Calculated properties

MgZnO2 in C2, neutral O vacancy (V_O) (next to 2 Mg and 2 Zn), calculated in a cell of 36 atoms | DFT-PBEsol | avg. 1NN radial relaxation around the defect (+ outward, − inward): -0.085 Å | displacement d_max of the most displaced host atom: 0.200 Å
CsMgBr3 in R-3m | PBE0@PBE | calculated electronic band gap: 5.68 eV
Ta2W4C5N in Cm | PET-OMat-S (machine-learned potential) | incompressibility: 351 GPa
InAlO3 in R3c | PBE+D3 | calculated electronic band gap: 2.26 eV
Sb2Te3 in R-3m, ultrathin sheet, 3-layer | hybrid DFT (HSE06) | E_vac − E_VBM: 4.73 eV
Au2CuSn3 in P-6m2 | DFT (LDA) (remark: doubtful: it includes the strain energy of another functional's geometry) | ΔH_f: -0.16 eV/atom
Re3MoSb2S4 in Pm | DFT-PBE | calculated density: 9.070 g/cc | avg. NN distance r_NN: 2.431 Å | unit-cell edge length a: 6.432 Å | b-axis lattice constant: 3.157 Å | cell parameter along the c axis: 9.521 Å | lattice angle β of the conventional cell: 103.6 deg
TaPbS2 in P63/mmc, neutral S vacancy, 32-atom cell | DFT-PBEsol | avg. 1NN radial relaxation around the defect (+ outward, − inward): -0.095 Å | displacement d_max of the most displaced host atom: 1.496 Å
L11 NiCu | DFT (r2SCAN) (remark: doubtful) | electronic DOS in a window of about ±0.4 eV centered on the Fermi energy: 0.862 states/eV per atom
ε-Ti2N in P42/mnm | optB86b-vdW | electronic DOS in a window of about ±0.2 eV centered on the Fermi energy: 0.496 states/eV per atom
stannite Cu2CoSnS4, neutral Sn vacancy (V_Sn), calculated in a cell of 32 atoms | DFT (LDA) (remark: doubtful: the moment doesn't fit the electron count, so bands are partly filled on this k-mesh) | cell spin magnetic moment: 2.603 μ_B | maximum spin magnetic moment on a single atom: 1.639 μ_B
Lu2TaNbO8 in Immm | DFT (r2SCAN) (remark: doubtful: the cell and its end members may not have kept one structure) | mixing energy relative to LuTaO4 and LuNbO4 in the Cmmm structure: -0.078 meV atom⁻¹
NiAuSn2 in P-3m1 | DFT-PBE | ΔH_f: -0.23 eV/atom
NaLiSe in F-43m | r2SCAN+D3(BJ) | mixing energy relative to Li2Se and Na2Se in the Fm-3m structure: 62.47 meV atom⁻¹
InGaSb2 in P3m1 | PET-OMat-S (machine-learned potential) (remark: without LO-TO splitting) | highest Γ-point phonon frequency: 189 1/cm
NaLiCl2 in R-3m | DFT (r2SCAN) | volume: 19.3 Å^3/atom